First-principles data

When a Bi8La4Zn3(1 0 1) slab (I-42m, #121) is calculated with RPBE (remark: on (101), N next to La, H to Bi and La), the activation barrier Ea for dissociating gaseous NH3 on the surface, calculated with the RPBE functional is 0.60 eV, the DFT-RPBE NH3 dissociation barrier relative to the adsorbed molecule is 1.28 eV, the RPBE transition-state energy for NH3 dissociation is 0.601 eV and the RPBE energy of NH3 fragments coadsorbed on neighboring sites is 0.31 eV. When the (100) surface of cubic perovskite SrFeO3 (Pm-3m) is calculated with RPBE (remark: on the FeO2 side of (100), N next to Fe, H to Fe and O), the activation barrier Ea for dissociating gaseous NH3 on the surface, calculated with the RPBE functional is 0.02 eV, the DFT-RPBE NH3 dissociation barrier relative to the adsorbed molecule is 0.53 eV and the RPBE transition-state energy for NH3 dissociation is 0.019 eV. When a B3NbTi(0 1 0) slab (Cmcm, #63) is calculated with RPBE (remark: on (010), with the saddle 0.24 eV below the gas), the activation barrier Ea for dissociating gaseous NH3 on the surface, calculated with the RPBE functional is 0.00 eV.